crystal	system	functional	remark	result
fluorinated alpha-Al2O3(0001), 15.3 F/nm²	ligand transfer F* + BCl3 → Cl* + BFCl2, which hands Cl to a top Al atom (originally bonded to 3 O and 3 F; already with 1 Cl in place of as many F), surface unit cell of 1.37 nm²	ωB97M-V//r²SCAN+rVV10	not checked against measurements; a surface atom is also pulled from its site	energy of the adsorbed products relative to the separated reactants, before desorption 1.74 eV
amorphous MoO3, OH coverage 4.1 nm⁻² (native MoOx model)	reaction O-H* + Hf(NMe2)4 → O-Hf(NMe2)3* + HNMe2 (Hf(NMe2)4 = tetrakis(dimethylamido)hafnium), 1.46 nm² surface unit cell	rev-vdW-DF2//r²SCAN+rVV10	not checked against measurements; one patch of a glass that a learned potential made	energy of the separated products relative to the separated reactants, with surface annealing -1.80 eV
reaction Mo((CH3)3CN)(N(CH3)2)* → Mo((CH3)3CN)* + N(CH3)2* on Mo(110)	-	r²SCAN+rVV10//rev-vdW-DF2	this method puts whole depositions too far uphill; a bond is so stretched that an adsorbate may be little more than its pieces; a ligand is bound by another atom than usual	surface reaction energy ΔE, each adsorbate in its own cell -0.10 eV
conversion of the ring species cyclo[C(CH2CH3)CH2CH2CH2CH]* to cyclo[C(CH2CH3)CH2CH2CHCH]* with release of H* onto Al/Co-terminated CoAl(110)	-	rev-vdW-DF2	not checked against measurements	surface reaction energy ΔE, each adsorbate in its own cell -0.46 eV